Task: estimate the r2SCAN+rVV10 result for CaHSeI in P63mc.
Answer: magnetic moment 0.00 Bohr magnetons per atom

Q: What does DFT (PBEsol) give for Zr2CuZn in Fm-3m?
A: The magnetic moment is 0.00 Bohr magnetons per atom.